Computed values

According to ωB97M-V//ωB97X-D3(BJ), the gas-phase DEA reaction RhF$_{4}$ + e⁻ → RhF$_{3}$ + F⁻ (remark: not checked against measurements) has a thermodynamic threshold energy at 0 K of -0.80 eV.

According to rev-vdW-DF2//r²SCAN+rVV10, the reaction [C6H5O]* + MoCl5 → Cl* + [C6H5O]MoCl4 at a full inhibitor layer of phenol (bound by phenol + OH* → C6H5O* + H2O; 3.6 per nm²), less one molecule per cell, on amorphous Al$_{2}$O$_{3}$ with 7.2 OH/nm² (1.11 nm² cell) (remark: not checked against measurements; from a constrained structure, not a true saddle; one patch of a glass that a learned potential made; the products lie above the transition state; the slab has a lower form) has a TS energy relative to separated reactants of -0.16 eV.

According to transition-state theory on r²SCAN+rVV10, the reaction O-[C3H9Si]* + Hf(NMe2)4 → O-Hf(NMe2)3* + [C3H9Si]NMe2 (Hf(NMe2)4 = tetrakis(dimethylamido)hafnium) at a full inhibitor layer of (diethylamino)trimethylsilane (bound by SiMe3(NEt2) + H* → SiC3H9* + C4H11N; 2.5 per nm²), less one molecule per cell, on amorphous HfO2 with 6.7 OH per nm² (1.19 nm² cell, gas at 10 Pa) (remark: not checked against measurements; an unconfirmed saddle; one patch of a glass that a learned potential made; other bonds change too; with estimated vibrations) has a log10 of the frequency factor for reaction of the adsorbed molecule in s⁻¹ at 250 °C of 7.5 and a log10 of the surface reaction rate constant relative to the adsorbed state, k in s⁻¹, T = 250 °C of -6.5.

According to r2SCAN, a Co$_{\mathrm{Al}}$ center in aluminum nitride (AlN) has a QTAIM charge of the Co atom with the defect in the +2 charge state of 1.33 e, a QTAIM charge of the Co atom with the defect in the 0 charge state of 1.34 e, a QTAIM charge of the Co atom with the defect in the -1 charge state of 1.08 e and a QTAIM charge of the Co atom with the defect in the -2 charge state of 0.64 e.

According to r2SCAN, interstitial hydrogen in amorphous indium gallium zinc oxide (In:Ga:Zn = 3:2:1) (174-atom sample no. 8) (remark: a learned potential made the glass; not checked against measurements) has a mean energy over all O sites relative to the most stable form found, charge +1 of 0.72 eV and an energy standard deviation across all O sites, charge +1 of 0.38 eV.

According to harmonic transition-state theory on r²SCAN+rVV10//rev-vdW-DF2, CH$_{2}$C(CH$_{2}$)C(CH$_{2}$)CH$_{2}$* → CH$_{2}$C(CH)C(CH$_{2}$)CH$_{2}$* + H* on Ru/Si-terminated RuSi(110) with the CsCl structure (remark: the same calculation in rev-vdW-DF2 missed its lab check on barriers) has a log10 of the forward rate constant in s⁻¹ at 200 °C of 4.1, a log10 of the forward rate constant in s⁻¹ at 300 °C of 5.6, a log10 of the forward rate constant in s⁻¹ at 400 °C of 6.6 and a log10(k$_{rev}$/s⁻¹) at 300 °C, per site at unit coverages of 7.9.

According to LAK with a full core hole on r²SCAN geometries, an O atom (neighbours Ga at 1.86 Å (which has 4 O), In at 2.12 Å (5 O), In at 2.24 Å (6 O), In at 2.59 Å (6 O)) in amorphous indium-gallium oxide (1:1 In:Ga) (defect-free, quenched sample 2, 1 eV broadening, energy scale calibrated to ZnO's measured peak) (remark: such values missed their lab check; a learned potential made the glass) has a leading-edge position of the O K-edge XAS at σ$_{abs}$ = 0.25 Mb of 531.97 eV, an O K-edge XAS centroid (528–548 eV) of 538.47 eV, an O K-edge XANES peak energy (peak 1 of 3) of 533.3 eV, a hν at the 2nd of 3 O K-edge absorption maxima of 535.8 eV and an E$_{peak}$ (O K-edge absorption, peak 3 of 3) of 537.5 eV.

At the PBEsol on HSE06 geometries level, a Cl$_{\mathrm{O}}$ center in monoclinic zirconia (charge 0, spin 1/2, on the O site with 3 Zr at a mean 2.09 Å, about C1 symmetry, nucleus: Zr with 7 O at 2.06 to 2.28 Å, 3.12 Å from the atom with the most spin) (remark: hardly checked against measurements for such a metal; much of the isotropic part may be the PAW potential's error; the isotropic part is numerically unsure by about 3 MHz; the orbital term is left out, and may be large; the isotropic part lacks core polarization) shows an isotropic component of the ⁹¹Zr hyperfine tensor of 20.4 MHz.

At the LAK level, interstitial O in a stack of a-SiO$_{2}$ between W(110) electrodes, O-enriched by 1.8 per nm² (3.6 Å inside the electrode from interface 1, 8.8×10¹³ per cm²) (remark: one site in one model; not checked against measurements) shows a defect formation energy at the electrode Fermi level, referenced to O$_{2}$ molecules of 0.70 eV.

According to r2SCAN, an In atom (bonded to 6 O; 3.22 Å from the defect) at interstitial H (charge -1; as a hydroxyl; nearest metals In at 2.5 Å, In at 2.5 Å, In at 2.8 Å, In at 3.0 Å and In at 3.1 Å) in amorphous indium-gallium oxide (3:1 In:Ga) (remark: not checked against measurements; a learned potential made the glass; it may ionize in a larger cell; metals trap two of the electrons, and in HSE06 such forms are almost never as stable as charge +1; includes a lasting rearrangement of the glass; without the cell's charged background, about 0.2 eV higher per unit of positive charge; with the core hole its sign may differ) has an initial-state In 1s core-level binding energy shift relative to the In average in the defect-free film of 0.12 eV and an initial-state In 1s core-level binding energy shift relative to the same atom in the defect-free structure of -0.08 eV.

According to ωB97M-V//ωB97X-D3(BJ), gaseous IrCp(CO)(CNMe) (name: carbonyl(cyclopentadienyl)(methyl isocyanide)iridium) has a ΔE$_{relax}$ (cation, neutral geometry → cation geometry) of -0.31 eV.

At the r2SCAN level, one H atom captured by the C monovacancy in ditungsten carbide (W$_{2}$C) (P$\bar{3}$1m, trigonal) (the lowest of the inequivalent C sites, H next to 6 W) shows an energy quantum of the softest of the three localised hydrogen vibrations with the host held fixed of 81 meV, a H vibrational energy ħω (middle of three modes, frozen host lattice) of 107 meV and a highest vibrational mode energy ħω of H (host atoms fixed) of 107 meV.

At the HSE06 on r²SCAN+rVV10 geometries level, a stack of α-In2Se3 (fourfold side down), α-In2Se3 (fourfold side up) and α-In2Se3 (fourfold side down) (bottom to top) in AbBcA BcAaB AbBcA stacking (sites lettered from the bottom, anions in capitals) (remark: not checked against measurements) shows a proportion of the conduction-band-edge state localised in layer 2 from the bottom of 46 % and a proportion of the conduction-band-edge state localised in layer 3 from the bottom of 41 %.

According to a collision-limit estimate on PBE0-D3(BJ) with Lindemann falloff, the gas-phase reaction CH3CH(CH3)OH → CH3CHOH + CH3 (remark: not checked against measurements) has a log10 of the upper-bound first-order rate constant (s⁻¹) at 300 °C under 100 Pa of N$_{2}$ of -12.5.

At the r2SCAN level, one bromine atom captured by a single vacancy in ruthenium (Ru) (P6$_{3}$/mmc, hexagonal) (Br next to 12 Ru) (remark: not checked against measurements; the small cell strains the interstitial, raising its energy) shows an interstitial Br–vacancy binding energy without zero-point correction (positive = attractive) of 8.22 eV and a vacancy trapping energy of interstitial bromine with zero-point correction (positive when trapping is favorable) of 8.26 eV.

At the rev-vdW-DF2 level, interstitial chlorine just below the silicon-terminated (112) surface of tetragonal WSi$_{2}$ (1.2 Cl atoms/nm², most stable site 2.15 to 4.3 Å deep) (remark: metastable, as a structure with a displaced host atom lies lower) shows a h_Cl above the clean-surface top atomic plane of -4.36 Å, a closest chlorine–silicon contact distance of 2.21 Å, a closest chlorine–tungsten contact distance of 2.23 Å and a Cl Bader charge of -1.13 e.